Simulation summary

Crystal; Space group; System; Method; Remark; Transition level above valence band (+2/0) [eV]; Pressure coefficient of the transition level's height above the valence band (+2/0) [meV/GPa]; Pressure coefficient of the transition level's depth below the conduction band (+2/0) [meV/GPa]
wurtzite AlN; P63mc; Ge on Al's site next to Ge on Al's site, in its lowest form at each charge; hybrid DFT (HSE06); "the pair may not be bound; not checked against measurements"; 4.15; 22; 21